DFT results

| Crystal | Space group | Theory | Result |
|---|---|---|---|
| YFeNi4 | Cmmm | DFT-r2SCAN | permittivity at 633 nm (ε1) -6.1; permittivity at 633 nm (ε2) 21 |
| Ca12Bi4N3S | Im-3m | r2SCAN+rVV10 | states at the Fermi level 0.15 per eV per atom |
| C31H32BrN3O3 | P1 | DFT-HSE06 | calculated least direct gap 3.92 eV; calculated band gap with spin-orbit coupling 3.92 eV |
| BaYbAgS3 | C2/m | DFT-r2SCAN | net magnetic moment 0.00 μB per atom |
| Ti5Ta2Co2Zn | P4/mbm | DFT-r2SCAN | interband ε2 (3 eV) 20; interband ε2 (5 eV) 8.6 |
| CaLaPd4Ge2 | P-6m2 | DFT-r2SCAN | mean Bader basin volume (Ca) 13.8 Å³; mean Bader basin volume (La) 22.0 Å³; mean Bader basin volume (Pd) 21.2 Å³; mean Bader basin volume (Ge) 20.0 Å³ |
| Zr2At3Br3 | P-62m | r2SCAN+rVV10 | electrons per atom (filled shells, Zr 4d) 2.8; band centre from the valence band top (filled shells, Zr 4d) -3.69 eV; electrons per atom (filled shells, At 6p) 5.2; band centre from the valence band top (filled shells, At 6p) -3.44 eV; electrons per atom (filled shells, Br 4p) 5.3; band centre from the valence band top (filled shells, Br 4p) -4.88 eV |
| Sc5Sn | Cmmm | DFT-r2SCAN | net spin moment (with spin-orbit coupling) 2.79 μB per formula unit |